Calculated properties

HSE predicts that Ti2CO2 (space group I-4m2) (+1% uniaxial strain along [100]) has a theoretical smallest direct gap of 1.855 eV.